First-principles data

According to r2SCAN, a neutral Nb vacancy (site 3 of 3) in LiNb3O8 in P1 (36-atom cell, from the pure elements) has an E_f of 13.53 eV.
At the PET-OMat-S (machine-learned potential) level, a neutral N vacancy (site 3 of 4) in Zr5Ti3N4 in Pmm2 (36-atom cell, from the pure elements) shows an E_f of 4.17 eV.
At the r²SCAN+SOC level, a neutral missing Ga atom (5-fold site) in Ga₇Pt₄Sr₃ in P1̄, no. 2 (28-atom cell, from the pure elements) (remark: doubtful: it includes the strain energy of another functional's geometry) shows an E_f of 1.28 eV.
According to SevenNet-0 (machine-learned potential), a neutral missing Se atom in Nb₂Pt₃S₈Se₂ in P3̄m1, no. 164 (45-atom cell, from the pure elements) (remark: doubtful: it includes the strain energy of another functional's geometry) has an E_f of 0.58 eV.